[r²SCAN shifted to the HSE06 gap] TiCuY2S5 [Cmc2_1]: long-wavelength refractive index = 2.94, optical dielectric constant = 8.66, n at 589 nm = 3.46, birefringence Δn at long wavelengths = 0.044, optical birefringence at 589 nm = 0.162, optical absorption edge at 1 μm⁻¹ (direct transitions only) = 1.78 eV
[r²SCAN shifted to the HSE06 gap] IrAgF5 [C2/c]: long-wavelength refractive index = 1.88, optical dielectric constant = 3.55, n at 589 nm = 2.57, birefringence Δn at long wavelengths = 0.166, optical birefringence at 589 nm = 1.010, optical absorption edge at 1 μm⁻¹ (direct transitions only) = 2.07 eV
[r²SCAN+rVV10 shifted to the HSE06 gap] C8H8OS2 [P-1]: long-wavelength refractive index = 2.04, optical dielectric constant = 4.16, n at 589 nm = 2.25, birefringence Δn at long wavelengths = 0.840, optical birefringence at 589 nm = 1.259, optical absorption edge at 1 μm⁻¹ (direct transitions only) = 2.86 eV
[r²SCAN+rVV10 shifted to the HSE06 gap] C20H18O8 [P-1]: long-wavelength refractive index = 2.15, optical dielectric constant = 4.63, n at 589 nm = 1.85, birefringence Δn at long wavelengths = 0.811, optical birefringence at 589 nm = 1.549, optical absorption edge at 1 μm⁻¹ (direct transitions only) = 1.36 eV
[r²SCAN shifted to the HSE06 gap] IrPaBa2S6 [Fm-3m]: long-wavelength refractive index = 2.84, optical dielectric constant = 8.05, n at 589 nm = 3.29, optical absorption edge at 1 μm⁻¹ (direct transitions only) = 2.35 eV, calculated absorption onset relative to the band gap = 0.17 eV, optical absorption edge at 10 μm⁻¹ (direct transitions only) = 2.51 eV
[r²SCAN+rVV10 shifted to the HSE06 gap] Mg3In2Cl8 [C2/m]: long-wavelength refractive index = 1.82, optical dielectric constant = 3.30, n at 589 nm = 1.87, birefringence Δn at long wavelengths = 0.035, optical birefringence at 589 nm = 0.035, V-number = 23
[r²SCAN+rVV10 shifted to the HSE06 gap] C24H44N2O4 [P-1]: long-wavelength refractive index = 1.59, optical dielectric constant = 2.53, n at 589 nm = 1.61, birefringence Δn at long wavelengths = 0.121, optical birefringence at 589 nm = 0.131, V-number = 53
[r²SCAN+rVV10 shifted to the HSE06 gap] C7H4BrN3O2 [P2_1/c]: long-wavelength refractive index = 1.98, optical dielectric constant = 3.92, n at 589 nm = 2.19, birefringence Δn at long wavelengths = 0.791, optical birefringence at 589 nm = 1.184, optical absorption edge at 1 μm⁻¹ (direct transitions only) = 2.56 eV
[r²SCAN shifted to the HSE06 gap] ZnTl2K2F6 [C2/m]: long-wavelength refractive index = 1.66, optical dielectric constant = 2.75, n at 589 nm = 1.69, birefringence Δn at long wavelengths = 0.038, optical birefringence at 589 nm = 0.051, V-number = 27
[r²SCAN shifted to the HSE06 gap] Rb2LiMnH6 [P-3m1]: long-wavelength refractive index = 1.66, optical dielectric constant = 2.77, n at 589 nm = 1.69, birefringence Δn at long wavelengths = 0.030, optical birefringence at 589 nm = 0.032, V-number = 27
[r²SCAN+rVV10 shifted to the HSE06 gap] SnInNaSe4 [I-4]: long-wavelength refractive index = 2.37, optical dielectric constant = 5.63, n at 589 nm = 2.58, birefringence Δn at long wavelengths = 0.171, optical birefringence at 589 nm = 0.178, optical absorption edge at 1 μm⁻¹ (direct transitions only) = 2.56 eV
[r²SCAN+U shifted to the HSE06 gap] GaNiNaF6 [P4_2nm]: long-wavelength refractive index = 1.46, optical dielectric constant = 2.13, n at 589 nm = 1.47, birefringence Δn at long wavelengths = 0.021, optical birefringence at 589 nm = 0.022, V-number = 82
[r²SCAN shifted to the HSE06 gap] GeSi2O6 [C2/c]: long-wavelength refractive index = 1.54, optical dielectric constant = 2.36, n at 589 nm = 1.55, birefringence Δn at long wavelengths = 0.008, optical birefringence at 589 nm = 0.008, V-number = 75
[r²SCAN+rVV10 shifted to the HSE06 gap] C20H23N3O7 [P1]: long-wavelength refractive index = 1.76, optical dielectric constant = 3.10, n at 589 nm = 1.82, birefringence Δn at long wavelengths = 0.301, optical birefringence at 589 nm = 0.316, V-number = 14
[r²SCAN shifted to the HSE06 gap] CuP4N7 [Pmn21]: long-wavelength refractive index = 2.01, optical dielectric constant = 4.05, n at 589 nm = 2.05, birefringence Δn at long wavelengths = 0.110, optical birefringence at 589 nm = 0.125, V-number = 35
[r²SCAN shifted to the HSE06 gap with spin–orbit coupling] CsTl [Fddd]: long-wavelength refractive index = 4.08, optical dielectric constant = 16.6, n at 589 nm = 2.60, birefringence Δn at long wavelengths = 0.822, optical birefringence at 589 nm = 0.537, optical absorption edge at 1 μm⁻¹ (direct transitions only) = 0.51 eV